Calculated properties

Compound  Symmetry  Case  Functional  Atomic volume [Å³ per atom]
trigonal cobalt titanium nitride CoTiN$_{2}$  P3m1  -  DFT-PBEsol  9.5
rhombohedral strontium bismuth lead oxide SrBi$_{2}$PbO$_{6}$  R3  -  LDA+U  15.9
cubic BaSrCrSnO$_{6}$  F-43m  (001) in-plane biaxial strain of +1.5%  DFT (r2SCAN)  12.9
tetragonal ordered CdSe$_{0.5}$Te$_{0.5}$  P-4m2  -  PET-MAD-S 1.6+D3(BJ) (machine-learned potential)  31.4
triclinic yttrium scandium thallium selenide YScTl$_{2}$Se$_{4}$  P-1  chemically ordered, P-1  PET-MAD-S 1.6 (machine-learned potential)  27.7
trigonal PbGe$_{2}$SSe$_{2}$  P3m1  -  PET-MAD-S 1.6 (machine-learned potential)  24.6
triclinic Ta-Nb compound Ta$_{10}$Nb$_{3}$  P-1  -  PET-MAD-S 1.6 (machine-learned potential)  18.2
rhombohedral silver bromide AgBr$_{3}$  R-3m  -  PBEsol0  30.4
SrNiPdSi  P-6m2  -  WC  19.3
monoclinic VSeS  Pm  -  r²SCAN+D3(BJ)  18.8
stannite-type Cu$_{2}$ZnSiTe$_{4}$  -  +1.5% uniaxial deformation along [110]  hybrid DFT (HSE06)  27.0
GaAl6Sb4As3  R3m  -  hybrid DFT (HSE06)  26.4